First-principles data

## methylated amorphous SiO2 (a model of SiOCH), with 2.8 Si-CH3 and 1.4 OH per nm², bis(cyclopentadienyl)dihydridomolybdenum adsorbed, 1.45 nm² cell
transition-state theory on optB88-vdW//r2SCAN+rVV10 results
remark: not checked against measurements; one patch of a glass that a learned potential made; the slab may have a lower form
Arrhenius activation energy for molecular desorption (250 °C): 0.92 eV
lg(k_des/s⁻¹), molecular desorption, T = 150 °C: 6.2
lg(k_des/s⁻¹), molecular desorption, T = 250 °C: 8.3
lg(k_des/s⁻¹), molecular desorption, T = 350 °C: 9.7
lg(k_des/s⁻¹), molecular desorption, T = 450 °C: 10.7